Computed values

Within r²SCAN, LaRhGa$_{2}$ (Cmcm) is found to have an unscreened Drude plasma frequency ħω_p of 3.92 eV, an unscreened plasma energy (minimum over polarisation directions) of 3.81 eV, a lowest-energy plasmon of 13.69 eV, a negative of the ratio of the real to the imaginary part of the permittivity at 633 nm of 0.03, a total solar absorptance of an opaque surface of 43 % and a daylight transmittance of a 10 nm film of 24 %.

Within r2SCAN+rVV10, Sr2CuAgSb2 (P-6m2) is found to have an energy separation ΔE to the next valence band of 0.00 eV.

Rb2MnF4 (I4/mmm) was studied in r2SCAN+U, where its E_above_hull equals 0.0 meV atom⁻¹ and its D$_{calc}$ equals 4.03 g/cm^3. In experiments on it, the density is 3.95 g/cm³ (K2NiF4 type, 293 K, pycnometry).

Ce6WO12 (R-3) was studied in r2SCAN+U, where its Ce local moment equals 0.79 Bohr magnetons and its W local moment equals 0.46 Bohr magnetons.